{"compound": "c-BN", "system": "Mn replacing B (Mn_B)", "method": "DD-RSH-CAM", "remark": "less sure for a partly filled d or f shell; this method missed its lab check", "(2+/+) double donor level above the valence band [eV]": 0.46, "(2+/+) double donor level below the conduction band [eV]": 6.08, "(+/0) donor level above the valence band [eV]": 1.62, "donor ionization energy (+/0) [eV]": 4.92, "acceptor ionization energy (0/−) [eV]": 3.02, "(0/−) acceptor level below the conduction band [eV]": 3.52}
{"compound": "4H-SiC", "system": "F replacing C neighboring Be replacing Si (F_C–Be_Si), ground-state structure at each charge state q", "method": "DD-r²SCAN", "remark": "not checked against measurements", "(+/−) transition level above the valence band [eV]": 2.12, "pressure coefficient of ε(+1/-1) − E_V [meV/GPa]": 3, "pressure coefficient of E_C − ε(+1/-1) [meV/GPa]": 0}
{"compound": "silver interstitial in hydrogenated SiCN glass, 39 at.% hydrogen", "system": "mean over the most stable site of each cell", "method": "HSE06 on r²SCAN geometries", "remark": "not checked against measurements; the glass is a bond-switching model", "(+/−) transition level above the valence band [eV]": 2.45}
{"compound": "ordered Ga0.75Al0.25P", "space_group": "P-43m", "system": "Pt replacing Ga (Pt_Ga), chemically ordered alloy", "method": "DD-RSH-CAM", "remark": "spin-orbit coupling matters here, and is left out; less sure for a partly filled d or f shell", "(+/0) donor level above the valence band [eV]": 0.63, "donor ionization energy (+/0) [eV]": 1.74, "acceptor ionization energy (0/−) [eV]": 1.19, "(0/−) acceptor level below the conduction band [eV]": 1.19, "(−/2−) double acceptor level above the valence band [eV]": 1.59, "(−/2−) double acceptor level below the conduction band [eV]": 0.78}
{"compound": "cubic BAs", "space_group": "F-43m", "system": "Be on B's site next to a vacancy of B, in its lowest form at each charge", "method": "HSEsol", "remark": "the spin is unsure; the pair may not be bound; not checked against measurements", "(−/2−) double acceptor level above the valence band [eV]": 1.03, "pressure coefficient of ε(-1/-2) − E_V [meV/GPa]": -3, "pressure coefficient of E_C − ε(-1/-2) [meV/GPa]": -4}
{"compound": "monoclinic HfO2", "system": "Li interstitial defect neighboring In replacing Hf (Li_i–In_Hf), ground-state structure at each charge state q", "method": "DD-r²SCAN", "remark": "not checked against measurements", "(+/0) donor level above the valence band [eV]": 0.74, "pressure coefficient of ε(+1/0) − E_V [meV/GPa]": -4, "pressure coefficient of E_C − ε(+1/0) [meV/GPa]": 12}
{"compound": "α-quartz SiO2", "space_group": "P3221", "system": "vacancy on the O sublattice neighboring C replacing Si (V_O–C_Si), spin magnetic moments of 1 and 0 μB in charge states -1 and -2, respectively", "method": "DFT-r2SCAN", "remark": "it has rearranged away from the named sites; one charge would lose its carrier to a band; this method missed its lab check", "(−/2−) double acceptor level above the valence band [eV]": 6.66, "(−/2−) double acceptor level below the conduction band [eV]": -0.05}
{"compound": "ordered Hf0.5Zr0.5O2", "space_group": "Pc", "system": "Cr replacing Hf (Cr_Hf), spin magnetic moments of 3 and 4 μB in charge states -1 and -2, respectively", "method": "HISS", "remark": "this method missed its lab check", "(−/2−) double acceptor level above the valence band [eV]": 4.62, "(−/2−) double acceptor level below the conduction band [eV]": 1.88}
{"compound": "ordered Mg0.75Cd0.25Te", "space_group": "P-43m", "system": "Cu replacing Mg (Cu_Mg), chemically ordered alloy", "method": "G₀W₀@r²SCAN + r²SCAN+rVV10 relaxation energies", "remark": "spin-orbit coupling matters here, and is left out; less sure for a partly filled d or f shell; the host's gap may be too narrow; not converged with the cell's size; not checked against measurements", "acceptor ionization energy (0/−) [eV]": 1.15}
{"compound": "β-Ga2O3", "system": "H interstitial defect neighboring Zn replacing Ga (H_i–Zn_Ga), Ga site surrounded by 4 O atoms averaging 1.84 Å away, m_tot(q = +1) = 1 μB, m_tot(q = 0) = 0 μB", "method": "DFT-HSE06", "(+/0) donor level above the valence band [eV]": 0.67, "donor ionization energy (+/0) [eV]": 3.54}
{"compound": "ordered Mg0.5Zn0.5O", "space_group": "Pmc21", "system": "Re replacing Mg (Re_Mg), chemically ordered alloy", "method": "r²SCAN with HSE06 band edges", "remark": "spin-orbit coupling matters here, and is left out; less sure for a partly filled d or f shell; a charge may not be stable; the host's gap may be too narrow", "(2+/+) double donor level above the valence band [eV]": 2.99, "(2+/+) double donor level below the conduction band [eV]": 0.88, "(+/0) donor level above the valence band [eV]": 3.12, "donor ionization energy (+/0) [eV]": 0.74}
{"compound": "beta-Si3N4", "space_group": "P63/m", "system": "C on Si's site next to Ti on Si's site, in its lowest form at each charge", "method": "DD-r²SCAN", "remark": "its two charges lie on unlike sites or axes; not checked against measurements", "(+/0) donor level above the valence band [eV]": 1.36, "pressure coefficient of ε(+1/0) − E_V [meV/GPa]": -41, "pressure coefficient of E_C − ε(+1/0) [meV/GPa]": 55}
{"compound": "alpha-Al2O3", "system": "Re replacing Al (Re_Al), spin magnetic moments of 2 and 1 μB in charge states 0 and -1, respectively", "method": "HISS", "remark": "this method missed its lab check", "acceptor ionization energy (0/−) [eV]": 6.76, "(0/−) acceptor level below the conduction band [eV]": 2.69}
{"compound": "wurtzite AlN", "space_group": "P63mc", "system": "Si on Al's site next to a vacancy of N, net spin 1 μB at charge -1 and 0 μB at charge -2, in a metastable form at charge -1", "method": "DFT-HSE06", "remark": "one charge is never the lowest (negative U)", "(−/2−) double acceptor level above the valence band [eV]": 4.57, "(−/2−) double acceptor level below the conduction band [eV]": 1.02}
{"compound": "bixbyite In2O3", "space_group": "Ia-3", "system": "Tc replacing In (Tc_In), In site surrounded by 6 O atoms averaging 2.19 Å away, m_tot(q = +3) = 1 μB, m_tot(q = +2) = 2 μB", "method": "HISS", "remark": "this method missed its lab check", "(3+/2+) triple donor level above the valence band [eV]": 0.97, "(3+/2+) triple donor level below the conduction band [eV]": 2.57}
{"compound": "wurtzite GaN", "system": "F replacing N neighboring Be replacing Ga (F_N–Be_Ga), spin magnetic moments of 1 and 0 μB in charge states 0 and -1, respectively", "method": "HISS", "remark": "one charge is never the lowest (negative U); this method missed its lab check", "acceptor ionization energy (0/−) [eV]": 3.14, "(0/−) acceptor level below the conduction band [eV]": 0.92}
{"compound": "W_HfV_S defect pair in a free-standing 1T-HfS2 monolayer", "method": "rev-vdW-DF2", "remark": "such values missed their lab check", "acceptor ionization energy (0/−) [eV]": 1.29, "(0/−) acceptor level below the conduction band [eV]": -0.07, "defect level ε(0/-1) with respect to the vacuum level [eV]": -5.23}
{"compound": "rutile SnO2", "space_group": "P42/mnm", "system": "Ag replacing Sn (Ag_Sn), spin magnetic moments of 0 and 1 μB in charge states +1 and 0, respectively", "method": "DFT-r2SCAN", "remark": "this method missed its lab check", "(+/0) donor level above the valence band [eV]": 0.30, "donor ionization energy (+/0) [eV]": 1.48}
{"compound": "an extra Mo atom in borophosphosilicate glass with three B and two P to 14 Si", "system": "mean over cells' lowest sites", "method": "DFT-r2SCAN", "remark": "not checked against measurements; the glass is a bond-switching model", "(3+/2+) triple donor level above the valence band [eV]": 0.20, "(2+/+) double donor level above the valence band [eV]": 2.30, "(+/0) donor level above the valence band [eV]": 2.38}
{"compound": "zircon (ZrSiO4)", "system": "Cd replacing Si (Cd_Si)", "method": "DFT-HSE06", "remark": "the host's gap may be too narrow", "(2+/+) double donor level above the valence band [eV]": 0.84, "(2+/+) double donor level below the conduction band [eV]": 5.62, "(+/2−) transition level above the valence band [eV]": 1.98, "(+/2−) transition level below the conduction band [eV]": 4.48}
{"compound": "C-type Y2O3", "system": "vacancy on the Y sublattice (V_Y), Y site surrounded by 6 O atoms averaging 2.28 Å away, m_tot(q = +2) = 3 μB, m_tot(q = +1) = 2 μB", "method": "DD-r²SCAN", "remark": "the spin is unsure", "(2+/+) double donor level above the valence band [eV]": 1.49, "(2+/+) double donor level below the conduction band [eV]": 5.33}
{"compound": "2H-MoTe2", "space_group": "P63/mmc", "system": "Ce replacing Mo (Ce_Mo)", "method": "DD-RSH-CAM", "remark": "less sure for a partly filled d or f shell; not checked against measurements", "(−/2−) double acceptor level above the valence band [eV]": 0.59, "(−/2−) double acceptor level below the conduction band [eV]": 0.55}
{"compound": "quartz-type GeO2", "system": "Pd replacing Ge (Pd_Ge)", "method": "DFT-HSE06", "remark": "not converged with the cell's size; less sure for a partly filled d or f shell; the host's gap may be too narrow", "(3+/0) transition level above the valence band [eV]": 1.51, "(3+/0) transition level below the conduction band [eV]": 4.08}
{"compound": "normal spinel MgAl2O4", "system": "P replacing Mg (P_Mg)", "method": "DFT-HSE06", "remark": "the host's gap may be too narrow", "(3+/+) transition level above the valence band [eV]": 4.43, "(3+/+) transition level below the conduction band [eV]": 2.75}